Calculations on PtCd4 [Im-3m] with r2SCAN yield a shear modulus G of 39 GPa and a Young's modulus E of 100 GPa.
With r2SCAN, we obtain for BaFe₃Si₃ [P6₃/m] a mean surface energy of the equilibrium morphology of 0.62 J/m2, a Wulff area fraction of the main facet family of 77 %, a flatness of the Wulff polyhedron of 1, a crystal elongation from the Wulff construction of 2.53, a particle sphericity from the Wulff construction of 0.83 and a 5 nm particle formation energy of 0.065 eV atom⁻¹.
Calculations on Ni₅Cu₁₀C₂ [P3̄m1] with r2SCAN yield a cell volume per atom of 10.6 Å³/atom.
With HSE06, we obtain for MgZnSe₂ [P4̄m2] a calculated direct gap Eg^dir of 2.90 eV and a calculated band gap including spin-orbit coupling of 2.77 eV.
Calculations on Ba2Sr2Ni7GaV8O32 [P1] with r2SCAN+U yield a calculated density of 4.91 g cm⁻³ and an energy above the convex hull of competing phases of 23 meV atom⁻¹.
With HSE06, we obtain for TlIrS2 [R-3m] a calculated direct gap Eg^dir of 1.41 eV.
With derived from a search for surface states (r2SCAN+rVV10), we obtain for MgZnTe₂ [P4̄m2] (remark: may differ on a face or cut of like energy) a surface band gap as a percentage of the bulk gap at the semi-local level of 100 %.
With r2SCAN, we obtain for K₆Si₂H₅S₄Cl [I4] a self-trapped hole (STH) binding energy of 0.85 eV and a hole polaron level depth (ε_pol − E_VBM) of 1.82 eV.
With r2SCAN, we obtain for Rb2WSiN4 [F-43m] an enthalpy of formation of -0.89 eV atom⁻¹.
Calculations on Ti2SnO6 [P-31m] with r2SCAN yield a shear modulus G of 119 GPa and a Young's modulus E of 303 GPa.
Calculations on CdZnP₄ [P4₁] with r2SCAN+rVV10 yield a magnetic moment per atom of 0.00 μ_B/atom.
Calculations on Fe₂Pd₅Au₂ [C2/m] with r2SCAN yield a cell volume per atom of 15.1 Å³/atom.
With HSE06, as a correction to r2SCAN+rVV10, we obtain for the (001) surface of CsW6O16F5 [P1] an E_vac − E_VBM (HSE06) of 10.18 eV and a HSE06 electron affinity of the most stable surface of 6.11 eV.
With r2SCAN, we obtain for U₂Zr₆P₉ [P3̄1m] a bulk elastic modulus of 102 GPa.
Calculations on RbHf₈N₉ [P3̄m1] with r2SCAN yield a cell volume per atom of 12.5 Å³/atom.
Calculations on Na₂ZnH₂Te [Pnma] with an optimally tuned hybrid with spin-orbit coupling yield a calculated band gap of 3.70 eV.
Calculations on WMoO₆ [P2₁/c] with HSE06 yield a calculated band gap of 2.88 eV.
With r2SCAN, we obtain for aluminum chromate (Al₂Cr₃O₁₂) [Pbcn] a magnetic moment per atom of 0.00 μ_B/atom.
Calculations on Zn₄ScTe₆ [C2/m] with r2SCAN+rVV10 yield a cell volume per atom of 28.9 Å³/atom.
With r2SCAN+rVV10, we obtain for Pt2NiAl [P4/mmm] a bulk elastic modulus of 236 GPa.
With HSE06, we obtain for In2Mo3O12 [C2/c] a calculated direct gap Eg^dir of 4.42 eV.
Calculations on Cu₁₆SnSi₇O₂₄ [Pm] with B3LYP yield a calculated band gap of 2.56 eV.
With r2SCAN, we obtain for Ag₅CrF₈ [P2₁/c] a cell volume per atom of 14.4 Å³/atom.
With r2SCAN, we obtain for CsAg [P2₁3] a magnetic moment per atom of 0.00 μ_B/atom.
Calculations on Ga replacing Si in BeSiSb₂ [I4̄2d] with derived from HSE06, and from a hydrogen-like model (on r2SCAN's band mass), and from the study of a defect (r2SCAN, against HSE06's band edges) yield a formation energy ΔEf of the ionised Ga dopant at the VB maximum of 0.40 eV.
With r2SCAN, we obtain for Cd₄ZnS₅ [R3m] an energy of the next band above the CBM at the same k-point, relative to the CBM of 1.23 eV, a closest approach in energy of the top valence band to the next lower band around the VBM of 0.00 eV, an effective hole mass mh* along the direction of smallest mass of 0.76 mₑ, a mh* along the heaviest direction of 3.44 mₑ, a splitting between the spin-up and spin-down valence band maxima of 0.00 eV and a VB1–VB2 splitting at the VBM of 0.00 eV.
Calculations on CoHf₂₉N₄₀ [C2/m] with r2SCAN yield a shear modulus G of 120 GPa and a Young's modulus E of 301 GPa.
Calculations on YRhMoO₆(310) [Pna2₁] (on: cation) with r2SCAN yield an adsorption energy of H₂O at a cation site of -1.58 eV, an adsorption energy of NH₃ at a cation site of -2.15 eV and an E_ads(H₂O) − E_ads(NH₃) on a metal or metalloid ion of 0.57 eV.
With the study of doping limits (r2SCAN+rVV10, against HSE06's band edges), we obtain for 1T-platinum disulfide a p-type pinning level E_pin − E_VBM of -1.29 eV and an n-type Fermi-level limit below EC of -0.80 eV.
With r2SCAN, we obtain for barium peroxide (BaO₂) [P4₂/mnm] a magnetic moment per atom of 0.00 μ_B/atom.
Calculations on Mn5Co8Ir2Si5 [I4/m] with r2SCAN yield a magnetic moment per atom of 1.25 μ_B/atom.
With r2SCAN, we obtain for TlGa₁₅As₁₆ [I4̄3m] a hydrogenic donor ionization energy ED of 2.8 meV, an aB* of a hydrogen-like donor of 177.6 Å and a static permittivity εs in the screened Coulomb potential of a point charge of 14.5.